Computed values

When cubic RaB<sub>6</sub> (space group #221) is calculated with r²SCAN+rVV10, the theoretical density is 6.02 g/cm^3, the signed distance to the hull of all other phases (positive above) is -422 meV atom⁻¹ and the E<sub>coh</sub> per atom is 6.06 eV/atom.

When triclinic In<sub>2</sub>SiO<sub>5</sub> (space group #2) is calculated with the study of doping limits (r²SCAN, against HSE06's band edges), the VBM-referenced Fermi energy at the hole-doping limit is 1.26 eV and the E<sub>C</sub> − E<sub>F</sub> at the n-type doping limit is -0.85 eV.

We ran DFT-r2SCAN on a tetragonal RhBa<sub>2</sub>O<sub>4</sub>(0 0 1) slab (space group #139) and found that its E<sub>surf</sub> is 0.46 J/m2.

When hexagonal MgSr<sub>2</sub>GeTe (space group #194) is calculated with r²SCAN+rVV10, the bulk modulus B is 39 GPa.

We ran r²SCAN+rVV10 on monoclinic AlCa<sub>3</sub>NaAs<sub>2</sub>Se<sub>2</sub> (space group #14) and found that its E<sub>form</sub> is -1.54 eV/atom.

We ran DFT-HSE06 on PrCuS2 (space group P21/c) (remark: 4f levels left out) and found that its theoretical smallest direct gap is 2.04 eV.

When monoclinic zinc metagermanate (space group #15) is calculated with DFT-r2SCAN, the shear modulus μ is 57 GPa and the Young's modulus is 153 GPa.

We ran r²SCAN+rVV10 on trigonal In<sub>2</sub>AuKSeS<sub>3</sub> (space group #156) and found that its magnetic moment is 0.00 μB/atom.

When monoclinic Mo<sub>7</sub>OsRb<sub>8</sub>Sb<sub>8</sub>O<sub>48</sub> (space group #8) is calculated with HSEsol, the volume per atom is 14.8 A^3/atom.

When trigonal PtBiTe (space group #156) is calculated with r²SCAN+D4, the bulk modulus B is 55 GPa.

We ran r²SCAN+rVV10 on orthorhombic UNF<sub>3</sub> (space group #19) (spin-unpolarized) and found that its theoretical band gap E<sub>g</sub> is 1.82 eV.

When a tetragonal Zn<sub>8</sub>Ir<sub>4</sub>Sr(1 1 0) slab (space group #139) is calculated with DFT-r2SCAN, the E<sub>surf</sub> is 1.41 J/m2.